First-principles data

MgCd4S5 (space group I-4) by r²SCAN+U => mass density 4.25 g/cc, formation energy ΔEcp relative to the most competing phases 8 meV atom⁻¹
LiSnF5 (space group C2/c) by r²SCAN => mass density 3.68 g/cc, formation energy ΔEcp relative to the most competing phases 8 meV atom⁻¹, cohesion energy 4.17 eV per atom
TiGeSi (space group C2/c) by r²SCAN => mass density 5.52 g/cc, formation energy ΔEcp relative to the most competing phases 96 meV atom⁻¹, cohesion energy 4.85 eV per atom, electronic DOS g(EF) 0.36 per eV per atom
Hf4CN3 (space group R-3m) by PBEsol => mass density 13.70 g/cc, formation energy ΔEcp relative to the most competing phases 16 meV atom⁻¹, electronic DOS g(EF) 0.27 per eV per atom
V5Te8 (space group C2/m) by r²SCAN+rVV10 => mass density 6.57 g/cc, formation energy ΔEcp relative to the most competing phases 18 meV atom⁻¹, cohesion energy 3.99 eV per atom, electronic DOS g(EF) 0.39 per eV per atom
Sr3B2S6 (space group C2/c) by r²SCAN => mass density 3.07 g/cc, formation energy ΔEcp relative to the most competing phases -17 meV atom⁻¹, cohesion energy 4.84 eV per atom
Ba2O(SO4) (space group C2/m) by r²SCAN => mass density 4.54 g/cc, formation energy ΔEcp relative to the most competing phases 28 meV atom⁻¹, cohesion energy 5.16 eV per atom
Sr3CaSi4O12 (space group C2) by r²SCAN => mass density 3.73 g/cc, formation energy ΔEcp relative to the most competing phases 94 meV atom⁻¹, cohesion energy 6.19 eV per atom
PaCF (space group R-3m) by r²SCAN => mass density 9.84 g/cc, formation energy ΔEcp relative to the most competing phases -11 meV atom⁻¹, cohesion energy 6.98 eV per atom
Bi2In2Te5 (space group P-3m1) by r²SCAN+rVV10 => mass density 7.30 g/cc, formation energy ΔEcp relative to the most competing phases 74 meV atom⁻¹, cohesion energy 2.82 eV per atom, electronic DOS g(EF) 0.46 per eV per atom
HfZrCN (space group R3m) by r²SCAN => mass density 9.97 g/cc, formation energy ΔEcp relative to the most competing phases 8 meV atom⁻¹, cohesion energy 7.66 eV per atom, electronic DOS g(EF) 0.23 per eV per atom
ScAsTe (space group Pnma) by r²SCAN => mass density 6.09 g/cc, formation energy ΔEcp relative to the most competing phases 53 meV atom⁻¹, cohesion energy 4.16 eV per atom
chalcopyrite GaSb0.5As0.5 by r²SCAN+rVV10 => mass density 5.51 g/cc, formation energy ΔEcp relative to the most competing phases 17 meV atom⁻¹, cohesion energy 3.29 eV per atom
RbK2(CO3)F (space group C2) by r²SCAN => mass density 2.98 g/cc, formation energy ΔEcp relative to the most competing phases 8 meV atom⁻¹, cohesion energy 4.58 eV per atom
Pd2S3 (space group Pmmn) by r²SCAN+rVV10 => mass density 4.84 g/cc, formation energy ΔEcp relative to the most competing phases 85 meV atom⁻¹, cohesion energy 3.93 eV per atom
PbY2F8 (space group C2/m) by r²SCAN => mass density 6.04 g/cc, formation energy ΔEcp relative to the most competing phases 25 meV atom⁻¹, cohesion energy 5.59 eV per atom
BaCu3S3 (space group Pnma) by r²SCAN+rVV10 => mass density 5.13 g/cc, formation energy ΔEcp relative to the most competing phases 52 meV atom⁻¹, cohesion energy 4.27 eV per atom, electronic DOS g(EF) 0.51 per eV per atom
rocksalt SrO by r²SCAN+rVV10 => mass density 5.07 g/cc, formation energy ΔEcp relative to the most competing phases -847 meV atom⁻¹, cohesion energy 5.44 eV per atom; vs experiment: density 4.99 g/cm³ (cubic, single crystal, 300 K), cohesive energy 240 kcal/mol
Ba2HOI (space group P3m1) by r²SCAN+rVV10 => mass density 4.95 g/cc, formation energy ΔEcp relative to the most competing phases 68 meV atom⁻¹, cohesion energy 4.21 eV per atom
CaRh4Si3 (space group P4/mmm) by r²SCAN => mass density 7.07 g/cc, cohesion energy 5.68 eV per atom, electronic DOS g(EF) 0.336 per eV per atom
Cs2RbAu3As2 (space group R-3m) by r²SCAN+rVV10 => mass density 7.12 g/cc, formation energy ΔEcp relative to the most competing phases 32 meV atom⁻¹, cohesion energy 3.05 eV per atom
GdMg5Sb4 (space group P-3m1) by r²SCAN => mass density 4.72 g/cc, formation energy ΔEcp relative to the most competing phases 32 meV atom⁻¹, cohesion energy 2.90 eV per atom, electronic DOS g(EF) 0.28 per eV per atom
Mg2VN3 (space group Cmc21) by PBEsol => mass density 3.28 g/cc, formation energy ΔEcp relative to the most competing phases -73 meV atom⁻¹
K2Pb(OH)6 (space group R-3) by r²SCAN+rVV10 => mass density 4.04 g/cc, formation energy ΔEcp relative to the most competing phases -28 meV atom⁻¹, cohesion energy 3.71 eV per atom